Formula; Theory; Remark; Result
the reaction MoO2Br2* → MoOBr2* + O* on Mo(110); harmonic transition-state theory on r2SCAN+rVV10//rev-vdW-DF2; "the same calculation in rev-vdW-DF2 missed its lab check on barriers; it probably has a faster way to split; further bonds break past the saddle"; "log10 of the rate constant of the forward reaction in s⁻¹ at 200 °C 9.1; log10 of the rate constant of the forward reaction in s⁻¹ at 300 °C 9.7; log10 of the rate constant of the forward reaction in s⁻¹ at 400 °C 10.2; 300 °C reverse rate constant per site at unit coverages, log10(k/s⁻¹) 7.7; log10 of the reactive sticking coefficient at 300 °C 0.0"
decomposition of surface-bound CHCHCCH2O to surface-bound CHCHCCHO and hydrogen adatom on Ru(10-15); harmonic transition-state theory on optB88-vdW//rev-vdW-DF2; the same calculation in rev-vdW-DF2 missed its lab check on barriers; "log10 of the rate constant of the forward reaction in s⁻¹ at 200 °C 8.8; log10 of the rate constant of the forward reaction in s⁻¹ at 300 °C 9.7; log10 of the rate constant of the forward reaction in s⁻¹ at 400 °C 10.3; 300 °C reverse rate constant per site at unit coverages, log10(k/s⁻¹) 5.2"